According to r²SCAN, tetragonal AgCs3F6 in I4/mmm, no. 139 has an electron DOS effective mass of 1.4 m0, a Nc at 300 K of 4.2e+19 cm⁻³, a spacing of the two lowest CBs of 4.90 eV, an effective mass of a hole (m*h) of 2.0 m0, a DOS effective mass m*_DOS (holes) of 7.9 m0 and an effective DOS Nv (T = 300 K) of 5.5e+20 cm⁻³. At the r2SCAN+rVV10 level, rhombohedral K5H4Br in R-3m, no. 166 shows an electron DOS effective mass of 1.5 m0, a Nc at 300 K of 4.7e+19 cm⁻³, a spacing of the two lowest CBs of 0.36 eV, an effective mass of a hole (m*h) of 9.1 m0, a DOS effective mass m*_DOS (holes) of 9.7 m0 and an effective DOS Nv (T = 300 K) of 7.5e+20 cm⁻³. According to r2SCAN+rVV10, ZrSe2 in I4/m has an electron DOS effective mass of 2.7 m0, a Nc at 300 K of 1.1e+20 cm⁻³, a spacing of the two lowest CBs of 0.00 eV, an effective mass of a hole (m*h) of 0.53 m0, a DOS effective mass m*_DOS (holes) of 1.3 m0 and an effective DOS Nv (T = 300 K) of 3.6e+19 cm⁻³. According to r2SCAN+rVV10, monoclinic Ra2OIF in C2/m, no. 12 has an electron DOS effective mass of 0.35 m0, a Nc at 300 K of 5.2e+18 cm⁻³, a spacing of the two lowest CBs of 1.25 eV, an effective mass of a hole (m*h) of 5.3 m0, a DOS effective mass m*_DOS (holes) of 11 m0 and an effective DOS Nv (T = 300 K) of 9.1e+20 cm⁻³. At the r²SCAN level, scheelite-type VTmO4 shows an electron DOS effective mass of 3.0 m0, a Nc at 300 K of 1.3e+20 cm⁻³, a spacing of the two lowest CBs of 0.06 eV, an effective mass of a hole (m*h) of 2.9 m0, a DOS effective mass m*_DOS (holes) of 5.9 m0 and an effective DOS Nv (T = 300 K) of 3.6e+20 cm⁻³. At the r2SCAN+rVV10 level, triclinic C8H6ClNO4 in P-1, no. 2 shows an electron DOS effective mass of 6.1 m0, a Nc at 300 K of 3.8e+20 cm⁻³, a spacing of the two lowest CBs of 0.07 eV, an effective mass of a hole (m*h) of 9.5 m0, a DOS effective mass m*_DOS (holes) of 9.5 m0 and an effective DOS Nv (T = 300 K) of 7.3e+20 cm⁻³. At the r²SCAN level, monoclinic MnGeOTe in P21/m, no. 11 shows an electron DOS effective mass of 1.3 m0, a Nc at 300 K of 3.8e+19 cm⁻³, an energy offset of the next same-spin conduction band of 0.00 eV, an effective mass of a hole (m*h) of 0.37 m0, a DOS effective mass m*_DOS (holes) of 0.73 m0 and an effective DOS Nv (T = 300 K) of 1.6e+19 cm⁻³. According to r²SCAN, orthorhombic InDy3S6 in Pnnm, no. 58 has an electron DOS effective mass of 0.66 m0, a Nc at 300 K of 1.3e+19 cm⁻³, a spacing of the two lowest CBs of 0.00 eV, an effective mass of a hole (m*h) of 1.3 m0, a DOS effective mass m*_DOS (holes) of 1.4 m0 and an effective DOS Nv (T = 300 K) of 4.2e+19 cm⁻³.